compound & case & theory & transition-state C–O bond length for the bond being broken [Å] & ν_imag of the transition state (magnitude, slab frozen) [cm^-1] & net charge on the adsorbate at the saddle point (Bader partitioning) [e] & ZPE correction to the forward barrier [eV] \\
\hline
the reaction CH3O* → CH3* + O* on Si-terminated Mo5Si3(110) & - & rev-vdW-DF2 & 2.24 & 254 & -1.14 & -0.16 \\
the reaction acac* → CH3CCHC(CH3)O* + O* on Al/Cu-terminated θ-CuAl2(101) & acac: acetylacetonate & rev-vdW-DF2 & 1.94 & 270 & -2.64 & -0.08 \\